Within PBEsol, quasi-harmonic to first order, the lithium titanium oxide LiTiO2 [I41/amd] is found to have an axial thermal expansivity in the c direction at 300 K from DFT-PBEsol of 17.4 ppm/K.